Calculated properties

One impact of a neutral 50 eV Ne atom on clean Si(100) surface with the p(2×2) buckled-dimer reconstruction (incident along the normal, aimed at a point 0.1 Å from the highest Si atom, on a line that passes 0.10 Å from Si at the top and 1.82 Å from Si 1.4 Å below the top, slab at 0 K, depths below the host's highest atom, negative above it) was studied in r2SCAN molecular dynamics (remark: the pseudopotentials make the closest collision's repulsion too low; one trajectory, not a mean), where its rise in potential energy 31.1 fs into the simulation equals 10.38 eV, its rise in potential energy 45.6 fs into the simulation equals 19.20 eV, its rise in potential energy 86.4 fs into the simulation equals 25.17 eV and its rise in potential energy 506.5 fs into the simulation equals 13.09 eV.